DFT results

1. sulvanite-type Cu3VTe4 in P-43m, temperature: 300, doping: 20: r2SCAN's bands with HSE06's correction to the gap (with spin-orbit coupling) theoretical band gap with spin-orbit coupling, negative for an overlap 1.07 eV